{"formula": "tantalum molybdenum selenide (TaMoSe4)", "sg": "C2/m, no. 12", "case": "isolated sheet, 2-layer", "xc": "DFT-LDA", "work function [eV]": 5.78}
{"formula": "ordered TiSi0.5Ge0.5", "sg": "P-6m2, no. 187", "case": "(010) face, film thickness 7.0 Å", "xc": "optB88-vdW", "work function [eV]": 3.26}
{"formula": "BN", "case": "(110) film, about 8 Å thick, with In for the outermost B", "xc": "revPBE", "work function [eV]": 3.38}
{"formula": "titanium tantalum silicide (TiTaSi4)", "sg": "F222, no. 22", "case": "(110) face, film thickness 6.3 Å", "xc": "GGA-PBE", "work function [eV]": 4.20}